H-terminated Si(110) (one H per surface Si) after addition of 1.6 HCl per nm², recoil ejection of Cl from the surface, outermost Cl coordinated to 1 Si of the surface, one run after a 4.276 eV kick straight out along the normal, lateral cell area 1.25 nm², 0 K | r2SCAN molecular dynamics | PE gain (t = 10.64 fs): 0.51 eV | PE gain (t = 23.34 fs): 1.30 eV | PE gain (t = 38.74 fs): 1.84 eV | PE gain (t = 69.54 fs): 2.45 eV | PE gain (t = 98.14 fs): 3.07 eV | PE gain (t = 159.74 fs): 3.11 eV
Ge(100)-(2×1) surface with all dimers doubly occupied by Cl (one per dimer atom), one impact of a neutral 25 eV Ar atom, normal incidence, aimed 0.1 Å from the highest Ge atom, on a line passing 0.70 Å from an Cl 2.0 Å above the top and 0.10 Å from an Ge at the top, slab at 0 K, depths below the host's highest atom, negative above it | r2SCAN molecular dynamics (remark: one trajectory, not a mean) | PE gain (t = 293.6 fs): 14.38 eV | PE gain (t = 461.6 fs): 12.14 eV
reconstructed, initially unterminated m-HfO$_2$(001) with 2 Cl substituting for each O (2.8 per nm²), recoil ejection of HfCl2 from the surface, Hf at z$_{top}$ − 2.27 Å (z$_{top}$ = highest atom), HfCl$_2$ kicked as one unit along the outward normal with its shared ligands, bonded to the surface via 3 Hf-O and 2 Cl-Hf, A = 1.06 nm², T = 0 K, 11.56 eV recoil, single trajectory | r2SCAN molecular dynamics (remark: may be off, as the trajectory didn't conserve energy well) | PE gain (t = 20.04 fs): 1.70 eV | PE gain (t = 38.04 fs): 3.90 eV | PE gain (t = 62.04 fs): 5.44 eV | PE gain (t = 92.04 fs): 6.48 eV | PE gain (t = 131.04 fs): 7.39 eV | PE gain (t = 182.04 fs): 7.75 eV
self-supported h-BN sheet one atomic layer thick, one impact of a neutral 25 eV Ar atom, at normal incidence, trajectory 0.71 Å from an outermost B and 0.73 Å from an outermost N, 0 K substrate, depths referenced to the uppermost host atom, positive downward, negative above it | r2SCAN molecular dynamics (remark: one trajectory, not a mean) | PE gain (t = 1.2 fs): -0.03 eV | PE gain (t = 7.1 fs): 0.16 eV | PE gain (t = 13 fs): 1.87 eV | PE gain (t = 20.4 fs): 9.29 eV | PE gain (t = 24.6 fs): 11.91 eV | PE gain (t = 42.6 fs): 14.44 eV
rearranged form of amorphous Al2O3 with OH, then modified (OH replaced by Cl: 5.4 per nm²), recoil ejection of AlCl from the surface, kick along the outward normal to the group fragment of 1 Al and 1 Cl as a whole with ligands that it shared with its neighbours, which has 3 Al-O and 1 Cl-Al bonds to the surface and whose Al lies 3.80 Å below the highest atom, 1.11 nm² cell at 0 K, one trajectory after a recoil of 28.84 eV | r2SCAN molecular dynamics (remark: a learned potential made the glass) | PE gain (t = 5.74 fs): 1.68 eV | PE gain (t = 11.6 fs): 4.43 eV | PE gain (t = 17.66 fs): 6.87 eV | PE gain (t = 24 fs): 9.01 eV | PE gain (t = 30.71 fs): 10.82 eV | PE gain (t = 39.05 fs): 12.22 eV
reconstructed OH-terminated amorphous SiO$_2$ surface with 4.1 HF/nm² added, recoil ejection of H2O from the surface, one trajectory at 0 K in a 1.45 nm² cell, H$_2$O (no covalent bonds to the surface, H highest) recoiling as a whole along the outward normal with 1.048 eV | r2SCAN molecular dynamics (remark: may be off, as the trajectory didn't conserve energy well; a learned potential made the glass) | PE gain (t = 143.8 fs): 0.72 eV
initially bare Al(110), then modified (added F: 8.9 per nm²), recoil ejection of AlF from the surface, kick along the outward normal to the group AlF as a whole, which has 4 Al-F and 1 Al-Al bonds to the surface and whose Al lies 1.43 Å below the highest atom, 0.90 nm² cell at 0 K, one trajectory after a recoil of 11.63 eV | r2SCAN molecular dynamics | PE gain (t = 83.23 fs): 6.56 eV | PE gain (t = 106.87 fs): 6.95 eV | PE gain (t = 136.94 fs): 6.84 eV | PE gain (t = 190.98 fs): 7.91 eV | PE gain (t = 262.85 fs): 8.12 eV
pristine W(110) after an uptake of 14.2 H atoms nm⁻², recoil ejection of H from the surface, outward normal impulse on an outermost hydrogen atom bound to the surface via 3 tungsten neighbors, recoil energy 3.294 eV, one trajectory in a 0.85 nm² simulation cell at 0 K | r2SCAN molecular dynamics | PE gain (t = 2.21 fs): 0.57 eV | PE gain (t = 4.81 fs): 1.63 eV | PE gain (t = 8.37 fs): 2.55 eV | PE gain (t = 13.57 fs): 2.88 eV | PE gain (t = 20.56 fs): 3.03 eV